Within r2SCAN with HSE06 band edges, the InBi/Cd<sub>2</sub>SeTe(001) contact (remark: this method failed its lab check) is found to have an electron barrier of -0.10 eV and a hole barrier of 1.20 eV.
the AuPb<sub>2</sub>/6H-SiC(000-1) contact was studied in r2SCAN with HSE06 band edges (remark: this method failed its lab check), where its electron barrier equals 1.71 eV and its hole barrier equals 1.19 eV.